Compound	Symmetry	System	Functional	Result
Ga3AlBP5	R3m	-2.25% uniaxial strain along [11-20]	PBEsol	softest optical mode frequency at q = 0 (negative if unstable) 58.72 cm-1
Ni5Ge	P-1	-	SevenNet-l3i5 (machine-learned potential)	ω$_{max}$(Γ) of the simulation cell 276.0 cm-1
InGa3P3Sb	P3m1	-	optPBE-vdW	softest optical mode frequency at q = 0 (negative if unstable) 39.22 cm-1
AgCuMg$_2$Ba$_2$	Imma	-	r2SCAN	mean atomic volume 31.1 Å³/atom